First-principles data

According to HSE06 hybrid DFT, LuSeO3F (No. 11) has a calculated bandgap energy of 5.5 eV.
According to HSE06 hybrid DFT, InGaAl3N5 (No. 44) has a calculated bandgap energy of 3.2 eV.
According to r2SCAN+D3(BJ)-ATM, Hf3SnO8 (No. 121) ((001) plane strained biaxially by +3.6%) has a calculated bandgap energy of 3.9 eV.
According to HSE06 hybrid DFT, Ti3VAl2N2 (P3m1) has a calculated bandgap energy of 0.0 eV.
At the GW (G0W0@r2SCAN) level, Ca5MgSSe5 (No. 8) shows a calculated bandgap energy of 4.1 eV.
At the HSE06 hybrid DFT level, Ti4ZnC2P (No. 187) shows a calculated bandgap energy of 0.0 eV.
According to DFT-LDA, Sn2PtS4Se2 (No. 156) has a calculated bandgap energy of 0.0 eV.
According to r2SCAN meta-GGA, SrLaAsS (No. 160) ([11-20]–[0001] shear strain: +3.6%) has a calculated bandgap energy of 1.0 eV.
According to r2SCAN meta-GGA, GeSi2 (No. 164) (at a pressure of 1.5 GPa) has a calculated bandgap energy of 0.7 eV.
At the r2SCAN+rVV10 level, TlInSeCl6 (No. 82) (-0.8% [001] uniaxial strain) shows a calculated bandgap energy of 2.3 eV.
At the r2SCANh level, NaLuO2 (I41/amd) (on the lattice of NaYO2) shows a calculated bandgap energy of 5.2 eV.
According to r2SCAN meta-GGA, KAlSe2 (No. 5) has a calculated bandgap energy of 3.3 eV.
According to B3LYP, K2ZnGeCl6 (No. 146) ((10-10) plane strained biaxially by +1.5%) has a calculated bandgap energy of 5.2 eV.
At the HSE12 level, SrMgIrGa (No. 160) shows a calculated bandgap energy of 0.0 eV.
At the HSEsol level, 2H-WSe2 (+3% [11-20] uniaxial strain) shows a calculated bandgap energy of 1.4 eV. In experiments on unstrained WSe2 (layer-type, P63/mmc), the band gap is 1.2 eV.
According to DFT-LDA, δ-Al3Ni2 (-1% [11-20] uniaxial strain) has a calculated bandgap energy of 0.0 eV.
According to SG4, Sr2LiO2Br (R-3m) has a calculated bandgap energy of 2.9 eV.
At the HSE06 hybrid DFT level, Hg2MgTe3 (Imm2) shows a calculated bandgap energy of 1.0 eV.
According to r2SCAN0, Cd3SSeTe (No. 44) has a calculated bandgap energy of 2.3 eV.
According to HSEsol+SOC, SrLu2O4 (No. 63) has a calculated bandgap energy of 4.6 eV.
At the HSE06 hybrid DFT level, ZnLaNi2As2 (No. 164) shows a calculated bandgap energy of 0.0 eV.
According to DFT-LDA, SrIn2O4 (No. 4) has a calculated bandgap energy of 1.2 eV. In the lab, SrIn2O4 (tunnel structure, Pnma) shows a band gap of 3.6 eV.
According to DFT (PBEsol), WRuCu2 (No. 38) has a calculated bandgap energy of 0.0 eV.
According to HSE06 hybrid DFT, HfPt2S6 (No. 12) has a calculated bandgap energy of 1.9 eV.